| Formula | Space group | Case | Functional | Remark | Result |
|---|---|---|---|---|---|
| dissociation of adsorbed CH₃NH₂ into adsorbed CH₃ and NH₂ on the Si-terminated NbSi₂(101̄2) surface | - | - | rev-vdW-DF2 | this method missed its lab check | transition-state energy relative to the gas-phase reactant 0.61 eV |
| (100)-oriented tetragonal pentamolybdenum trisilicide surface | I4/mcm | outer planes as cut: Mo2/Mo2Si2/Mo2/Si2 at depths of 0.0/0.7/1.5/2.4 Å, axes: 9.7 × 9.7 × 4.9 Å | RPBE//rev-vdW-DF2 | not checked against measurements | specific surface energy (at mid-range chemical potentials) 2.6 J/m2 |
| melt-quenched amorphous InGaZnO₄ (quench rate 3 K/ps) | - | O atom (bonded to 1 In and 2 Ga; to 1 In, 2 Ga and 1 Zn without the defect; 3.01 Å from the defect) at an O vacancy (charge 0; the missing O was bonded to 1 In, 1 Ga and 2 Zn; nearest metals In at 1.5 Å, Ga at 1.8 Å, Zn at 2.2 Å, Zn at 2.7 Å and Ga at 3.5 Å) | HSE06 on r2SCAN geometries | such values missed their lab check; a learned potential made the glass; includes a lasting rearrangement of the glass | electric quadrupole coupling constant C_Q of the O-17 nucleus -3.22 MHz |
| tmeda adsorbed on Ni/Si-terminated NiSi(010) (axes b < a < c) | - | tmeda: tetramethylethylenediamine | r2SCAN+rVV10//rev-vdW-DF2 | the same calculation in rev-vdW-DF2 missed its lab check | surface binding energy of the adsorbate, Eb (negative if bound) -1.88 eV; formation energy E_f with respect to gaseous CH₄, NH₃ and H₂ 4.61 eV |
| Si-doped wurtzite Al₀.₇₅Sc₀.₂₅N with Si on 6.25% of cation sites and charge-compensating vacancies on 2.08% of cation sites | - | (0001)-oriented film at +3% biaxial strain, single Al₃₂Sc₁₂Si₃N₄₈ special quasirandom structure | r2SCAN+rVV10 | - | effective coordination number of N 3.6; mean bond length of nitrogen atoms 1.935 Å |
| reaction VO₂(OH)(g) + e⁻ → VO(OH)⁺(g) + O⁻(g) + e⁻ | - | - | CCSD(T)//ωB97X-D3(BJ) | not checked against measurements; some of this molecule's thresholds have a large triples correction | thermochemical threshold Eth(0 K) 12.59 eV |
| W(N(CH3)2) adsorbed on W(110) | - | - | RPBE//rev-vdW-DF2 | the same calculation in rev-vdW-DF2 missed its lab check | E_f (vs. W(s), CH₄(g), NH₃(g), H₂(g)) 3.03 eV |
| substitutional Sb on the Ga site in freestanding GaTe monolayer | - | - | hybrid DFT (HSE06) | a charge is only barely stable | ground-state charge for electron chemical potential at midgap 0.00 e; q_max (stable charge states) 2 e; minimum stable defect charge q_min -1 e |
| elementary step CH₃CH₂CH* + * → CH₃CH₂C* + H* on Rh(111) | - | - | rev-vdW-DF2 | not checked against measurements | ΔE_rxn (species adsorbed separately) -0.76 eV |
| Ge (Fd-3m) with B on 1.85% of the Ge sites (8.1×10²⁰ cm⁻³) | - | periodic array of neutral dopants, at the undoped r2SCAN lattice, no spin-orbit coupling, conduction band edge taken at L | DFT (r2SCAN) | the same calculation in HSE06 missed its lab check; the band edge that is followed isn't the host's outermost in this method | theoretical Eg(charged) − Eg(neutral) for the undoped host with as many holes in jellium 0.009 eV |
| ScAl | Pm-3m | H migration by the interstitial mechanism, no tunneling | RPBE + harmonic transition-state theory on rescaled r2SCAN geometries and vibrations | not checked against measurements | log10 of the diffusion coefficient in m²/s at 100 °C -9.5; log10 of the diffusion coefficient in m²/s at 400 °C -8.0; log10 of the diffusion coefficient in m²/s at 800 °C -7.3; diffusion activation energy Q (from the slope of the Arrhenius plot at 400 °C) 0.25 eV; log10 of the diffusion pre-exponential factor D0 (m²/s) at 400 °C -6.1 |
| adsorbate-free Mo(110) against non-crystalline Si₃N₄ with 4.3 NH₂ and 4.3 NH per square nanometre | - | initial uptake of MoCl5 after the inhibitor acetylacetone (enol) (100 Pa; a layer with a one-molecule gap in each cell wherever it stays), precursor pressure of 10 Pa | transition-state theory on rev-vdW-DF2//r2SCAN+rVV10 (no better than guessing on published processes) | this method missed its lab check on sticking probabilities; first steps on ideal surfaces, not a film's selectivity; one patch of a glass that a learned potential made; the limits are for a further step that takes 1 s or no time; the slab has a lower form; this approach missed its lab check on selectivity; uptake on Mo(110) may be too high; uptake on Si3N4 may be too high | lower bound on log10(r_uptake on Mo(110) / r_uptake on Si₃N₄) at 550 °C -2.7; maximum log10 ratio of uptake rates, Mo(110) over Si₃N₄, at 550 °C (upper bound) 1.4 |
| Ge at the Cu(111)/Ru(0001) coincidence interface | - | substituting on the most compressed Cu site, one solute atom per 0.72 nm², matched at 13:12 surface cells, rotated by 16.1°, Ru strained by -2.7% and -2.7% | DFT (r2SCAN) | not checked against measurements; an idealized interface, with no sites tried inside the Ru | E_seg vs. substitutional solute in bulk Cu (E_seg < 0: segregation favored) 0.02 eV |
| CH₃NH adsorbed on the Si-terminated Mo₃Si(110) surface | - | - | rev-vdW-DF2 | this method missed its lab check | formation energy E_f with respect to gaseous CH₄, NH₃ and H₂ -0.03 eV |
| hexagonal dipalladium silicide | P6̄2m | free-standing (112̄0) slab, 0.65 nm thick,, thickness: 10 atomic layers, non-equivalent faces, top termination: Pd, cut 0.44 Å above the next Pd layer, T = 300 K, J ∥ [0001] | DFT (r2SCAN) | not checked against measurements | width-normalized ballistic conductance at ΔEF = -0.2 eV 5.23 G₀/nm; width-normalized ballistic conductance at ΔEF = -0.1 eV 5.41 G₀/nm; width-normalized ballistic conductance at ΔEF = +0.1 eV 4.03 G₀/nm; width-normalized ballistic conductance at ΔEF = +0.2 eV 3.48 G₀/nm |
| (101) surface of α-cristobalite SiO₂ with 4.9 chlorine atoms per square nanometer | - | etch step (*O)3SiCl + HF(g) + H2O(g) → (*O)3SiF + HCl(g) + H2O(g) (HF replacing Cl, with H2O as the proton's relay), cell area 1.63 nm² | rev-vdW-DF2//r2SCAN+rVV10 | not checked against measurements | combined adsorption energy E_ads of both molecules in the pre-reaction complex (negative if favourable) -0.74 eV; overall reaction energy (isolated reactants to isolated products) -0.47 eV; E(adsorbed products) − E(separated reactants) -1.04 eV; E_des (both gaseous products together) 0.57 eV |